First-principles data

compound & space group & method & volume [Å³ per atom] \\
\hline
Ag$_{4}$Zn$_{3}$In & Immm, no. 71 & r2SCAN & 16.8 \\